Formula, Case, Method, Remark, "⟨E_seg⟩ per solute atom (from its most stable bulk NiSi site, negative if bound) [eV]"
O at the asymmetric 104° grain boundary (2 -3 5)/(-1 0 -1) in MnP-type NiSi, "lowest-energy structure located, 3.16 solutes per nm²", r²SCAN, not checked against measurements; the solute changed the boundary's structure; may depend on the cell's size, -2.77